Simulation summary

| Crystal | Symmetry | Method | Result |
|---|---|---|---|
| Li$_{3}$Ni$_{4}$O$_{8}$ | #12 | r2SCAN+U | spin splitting between the valence band edges 0.00 eV; opposite-spin conduction band edge above the CBM 0.40 eV |
| C$_{7}$Mn$_{2}$Y$_{5}$ | #65 | DFT-r2SCAN | average Bader charge of Y 1.75 e; average Bader charge of Mn 0.77 e; average Bader charge of C -1.47 e |
| NbTa$_{2}$W | #123 | DFT-r2SCAN | interband imaginary permittivity ε″ at 0.5 eV 32; interband imaginary permittivity ε″ at 0.75 eV 11; interband imaginary permittivity ε″ at 1 eV 7.2; interband imaginary permittivity ε″ at 1.25 eV 8.3; interband imaginary permittivity ε″ at 1.5 eV 13; interband imaginary permittivity ε″ at 2 eV 13 |
| PtSb$_{2}$Sr | #63 | r2SCAN+rVV10 | average Bader charge of Sr 1.44 e; average Bader charge of Pt -1.13 e; average Bader charge of Sb -0.15 e |
| Cu$_{2}$MnS$_{4}$Ti | #121 | r2SCAN shifted to the HSE06 gap | refractive index perpendicular to the c axis at 589 nm 3.64; RI at 589 nm (along c) 4.00 |
| AgInMo$_{2}$O$_{8}$ (silver indium molybdate) | #164 | DFT-r2SCAN | principal EFG component V$_{zz}$ at the Ag site -5.23 ×10²¹ V/m²; EFG asymmetry (Ag) 0.00; principal EFG component V$_{zz}$ at the In site -3.09 ×10²¹ V/m²; EFG asymmetry (In) 0.00; In quadrupolar coupling constant C$_{Q}$ (absolute value) 57.7 MHz; highest In NQR frequency 9.62 MHz |
| Ag$_{2}$Au$_{3}$Pd | #70 | DFT-r2SCAN | Pd-4d N(E$_{F}$) per eV per Pd atom 0.25; Ag-4d N(E$_{F}$) per eV per Ag atom 0.050; Au-5d N(E$_{F}$) per eV per Au atom 0.080 |
| Mg2Ir3Ge2 | R-3m | DFT-r2SCAN | Ir-5d N(E$_{F}$) per eV per Ir atom 0.52; Ge-4s N(E$_{F}$) per eV per Ge atom 0.046; Ge-4p N(E$_{F}$) per eV per Ge atom 0.36 |
| FeIrVZn | #216 | DFT-r2SCAN | calculated E$_{g}$ (with SOC) 0.00 eV |
| Ca3CeNp2N6 | C2/m | r2SCAN shifted to the HSE06 gap | calculated energy difference ΔE (absorption onset minus band gap) 0.01 eV; direct optical absorption onset E$_{onset}$ at 10 μm⁻¹ 1.51 eV; direct absorption coefficient at 589 nm 24 per μm; limiting efficiency of a 0.5-micrometre-thick solar cell based on the direct absorption spectrum 33.4 % |
| Ag$_{2}$Br$_{9}$Cs$_{3}$Pd | #164 | r2SCAN+rVV10 | mean Bader atomic volume of cesium 36.2 Å³; mean Bader atomic volume of silver 17.6 Å³; mean Bader atomic volume of palladium 15.4 Å³; mean Bader atomic volume of bromine 33.0 Å³ |
| Sc4NSe3 | Cmmm | DFT-r2SCAN | absorption cross section per particle volume (C$_{abs}$/V) for a small sphere immersed in water, 400 to 700 nm 19 μm²/μm³; absorption cross section per particle volume (C$_{abs}$/V) for a small sphere immersed in water, 700 to 1350 nm 11 μm²/μm³ |
| Al$_{2}$NiSc | #63 | DFT-r2SCAN | Sc-3d N(E$_{F}$) per eV per Sc atom 0.67; Ni-3d N(E$_{F}$) per eV per Ni atom 0.25; Al-3p N(E$_{F}$) per eV per Al atom 0.25 |
| Br$_{6}$CuRhTl$_{2}$ | #225 | r2SCAN+rVV10 | n-type DOS effective mass 0.74 m_0; effective density of states for electrons at T = 300 K 1.6e+19 cm^-3; energy separation to the next conduction band 2.15 eV; effective hole mass 0.84 m_0; density of states effective mass of holes 6.7 m_0; effective density of states in the valence band at 300 K 4.3e+20 cm^-3 |
| AlAu$_{5}$Pd$_{2}$ | #55 | DFT-r2SCAN | resistivity × MFP, worst axis 18.9 ×10⁻¹⁶ Ω m² |
| Ag3SbSe3 | P21/c | DFT-r2SCAN | Ag 4d electron count per atom (filled states) 9.8; occupied Ag 4d band centre relative to the VBM -3.69 eV; Sb 5s electron count per atom (filled states) 1.8; occupied Sb 5s band centre relative to the VBM -8.63 eV; Sb 5p electron count per atom (filled states) 2.6; Se 4p electron count per atom (filled states) 4.7 |